DFT results

| crystal | system | functional | remark | ⁶⁷Zn quadrupolar coupling constant C_Q [MHz] |
|---|---|---|---|---|
| melt-quenched amorphous InGaZnO4 (quench rate 3 K/ps) | Zn atom (bonded to 4 O at 1.93 to 2.00 Å), non-defective cell, melt-quench realization 4 | LAK on r2SCAN geometries | such values missed their lab check; a learned potential made the glass | -20.9 |